- orthorhombic ordered Hf2Fe2CuRhAl0.5In1.5 [No. 42]: HSE06 electronic DOS in a window of about ±0.4 eV centered on the Fermi energy 0.254 states/eV per atom, spin polarization near EF 11.26 %, largest local magnetic moment (spin contribution) 2.753 μB
- tetragonal Ba2CdF6 [No. 139]: r²SCAN average electron effective mass 0.57 m0
- tetragonal Ti4CoCu [No. 123], +1% biaxial strain in the (110) plane, other dimensions held: EAM (force field) (remark: doubtful: it relaxed to a cell whose proportions differ from the given one's by over 8%) energy difference ΔE with respect to the unstrained lattice 2.603 meV/atom, mean in-plane normal stress in the tension-positive convention 2.611 GPa
- monoclinic ordered ZnS0.5Se0.25Te0.25 [No. 6], -0.8% biaxial strain in the (001) plane: PBEsol orientationally averaged effective hole mass (harmonic average) 0.278 m0, energy difference ΔE with respect to the unstrained lattice 1.061 meV/atom, mean in-plane normal stress in the tension-positive convention -0.965 GPa
- hexagonal MnCo7 [No. 187]: BLYP (remark: doubtful) electronic DOS in a window of about ±0.2 eV centered on the Fermi energy 0.983 states/eV per atom, spin polarization near EF -36.27 %, largest local magnetic moment (spin contribution) 2.346 μB
- tetragonal Sc4ZrHg [No. 123]: r²SCAN electronic DOS in a window of about ±0.2 eV centered on the Fermi energy 1.373 states/eV per atom
- Ni6InGaN [P4/nmm]: PBEsol electronic DOS in a window of about ±0.4 eV centered on the Fermi energy 0.625 states/eV per atom, configurational energy (F-43m ordering taken as zero) -16.56 meV/atom
- δ-AuSn, -1.5% uniaxial strain along [0001]: LAK (remark: doubtful) energy difference ΔE with respect to the unstrained lattice 1.464 meV/atom
- monoclinic C5H5NO3S [No. 14], at 4 GPa: rVV10 average electron effective mass 1.76 m0
- UCuSb2 [P4/nmm]: PET-OMat-S (machine-learned potential) mean atomic volume 22.7 Å^3/atom
- CdI2-type silicon disulfide, +2.25% shear strain between [0001] and [11-20]: rev-vdW-DF2 (remark: doubtful) average electron effective mass 0.37 m0
- monoclinic Cu2SO3 [No. 14], +0.8% biaxial strain in the (010) plane: PBEsol theoretical band gap 1.70 eV
- FeRhPdGa [F-43m]: LDA (VWN) net spin moment 0.84 μ_B/atom
- orthorhombic ordered Ga0.8Al0.2As0.4Sb0.6 [No. 44], -1% biaxial strain in the (100) plane: PBEsol mean atomic volume 25.8 Å^3/atom
- tetragonal Sr4In5La [No. 123]: PBEsol electronic DOS in a window of about ±0.2 eV centered on the Fermi energy 0.599 states/eV per atom
- monoclinic ZnN6 [No. 5], +1.6% biaxial strain in the (010) plane: HSE06 theoretical smallest direct gap 5.131 eV, orientationally averaged effective hole mass (harmonic average) 1.917 m0, energy difference ΔE with respect to the unstrained lattice 0.304 meV/atom, mean in-plane normal stress in the tension-positive convention 0.459 GPa
- tetragonal BaCdPt [No. 129], +1.2% biaxial strain in the (001) plane: PBEsol mean atomic volume 26.5 Å^3/atom
- hexagonal Nb3MoN4 [No. 187], +1% biaxial strain in the (0001) plane: LDA electronic DOS in a window of about ±0.2 eV centered on the Fermi energy 0.288 states/eV per atom
- triclinic C9H5N [No. 2], at 4 GPa: r2SCAN+D3(BJ) lattice constant a 3.436 angstrom, cell length b 8.230 angstrom, unit cell dimension c 9.891 angstrom, density 1.591 g/cc, mean nearest-neighbour distance 1.144 angstrom, smallest first-neighbour distance of carbon 1.077 angstrom
- trigonal Hf2ZrS4Te2 [No. 156]: rev-vdW-DF2 electronic DOS in a window of about ±0.2 eV centered on the Fermi energy 0.267 states/eV per atom
- trigonal Ta3CrAl2C2 [No. 156], +2% biaxial strain in the (0001) plane: HISS theoretical band gap 0.00 eV
- trigonal ordered Cs0.5Na0.5CdSb [No. 164], +1.5% uniaxial strain along [1-100]: r²SCAN electronic DOS in a window of about ±0.2 eV centered on the Fermi energy 0.073 states/eV per atom, energy difference ΔE with respect to the unstrained lattice 1.038 meV/atom, longitudinal stress in uniaxial tension (+) or compression (−) 0.676 GPa
- tetragonal Co2AuSn [No. 123], +2% biaxial strain in the (100) plane: PBEsol+SOC net spin moment 0.31 μ_B/atom
- monoclinic Zr4FeNiSb2 [No. 6], on the lattice of Zr4FeNiAs2: r²SCAN mean nearest-neighbour distance 2.542 angstrom, first-shell ⟨d⟩ at the Sb site 2.721 angstrom